compound  space group  method  remark  magnetic moment [μB per atom]
MgRu  P4/mmm  r²SCAN  the magnetic order is undecided  0.0
NpTe2  P4/nmm  r²SCAN+rVV10  -  1.3